DFT results

Calculations on tetragonal plutonium iridium silicide (PuIr2Si2) in P4/nmm (+0.75% uniaxial deformation along [110]) with r2SCAN (remark: not the ground state) yield a volume of 16.9 Å3/atom.

Calculations on Cs2NpCl6 in Fm-3m with r2SCAN yield a volume of 33.7 Å3/atom.

Calculations on Ni5Mn2Sb in I4/mmm with MACE-MPA-0 (machine-learned potential) yield a volume of 12.5 Å3/atom.

Calculations on tetragonal titanium nickel sulfide (TiNi4S4) in I-42m with AM05 yield a volume of 15.2 Å3/atom.

With MACE-MPA-0 (machine-learned potential), we obtain for tetragonal intermetallic RhPd4Zn5 in P4/mmm (+1% uniaxial deformation along [001]) a volume of 14.3 Å3/atom.

With r2SCAN, we obtain for orthorhombic hafnium nitride (Hf4N) in Cmce a volume of 18.4 Å3/atom.

With vdW-DF2, we obtain for cubic intermetallic NbAu2Zn in Fm-3m a volume of 18.9 Å3/atom.

With HSE06+D3, we obtain for rhombohedral In3GaTeSe3 in R3m (-1.6% uniaxial deformation along [11-20]) a volume of 30.1 Å3/atom.

Calculations on tetragonal Na2AgPS4 in I-4 with LDA yield a volume of 20.5 Å3/atom.

With HSE06+D3, we obtain for orthorhombic carbon diselenide (CSe2) in Pbcn (pressure: 2 GPa) a volume of 25.9 Å3/atom.

Calculations on cubic potassium lead tantalum oxide (KPbTa2O6) in Fm-3m (+1% uniaxial deformation along [110]) with PBEsol yield a volume of 13.0 Å3/atom.

Calculations on monoclinic Cd4Hg6TeS3Se6 in Pm with PBEsol yield a volume of 28.2 Å3/atom.

Calculations on PbSn4HgSe6 in P2/m (+3% biaxial strain in the (010) plane) with PBEsol yield a volume of 26.9 Å3/atom.

With PBEsol, we obtain for tetragonal copper nickel oxide (CuNiO2) in I4_122 a volume of 10.1 Å3/atom.

Calculations on triclinic C2Cl16Si6 in P-1 with r2SCAN+rVV10 yield a volume of 24.2 Å3/atom.

Calculations on orthorhombic molybdenum niobium tin sulfide (Mo2NbSnS8) in Amm2 with r2SCAN+D3(BJ) yield a volume of 19.7 Å3/atom.

Calculations on monoclinic C12H12Te4 in C2/m (pressure: 4.5 GPa) with r2SCAN+D4 yield a volume of 11.0 Å3/atom.

Calculations on monoclinic intermetallic CaPdGa in P2_1/c ((100) in-plane biaxial strain of +1%) with r2SCAN yield a volume of 20.9 Å3/atom.

Calculations on trigonal hafnium lead arsenide (Hf6PbAs2) in P3 with MACE-MPA-0 (machine-learned potential) yield a volume of 20.3 Å3/atom.

Calculations on tetragonal barium lanthanum oxide (BaLa5O8) in I-4 with PBEsol yield a volume of 15.4 Å3/atom.

Calculations on Al5P2AsSb2 in P1 with HSE06 yield a volume of 24.1 Å3/atom.

With WC, we obtain for monoclinic zirconium hafnium silicide (Zr3Hf5Si8) in Pm a volume of 17.0 Å3/atom.

With r2SCAN, we obtain for rhombohedral Mg2Hg2STe3 in R3m a volume of 32.0 Å3/atom.

With PET-MAD-S 1.6 (machine-learned potential), we obtain for monoclinic MgLi2SiS2Se2 in C2 a volume of 21.6 Å3/atom.